DFT results

HSE06 gives Hf2ZnAl (Pmmm, #47) a volume of 18.5 Å³/atom.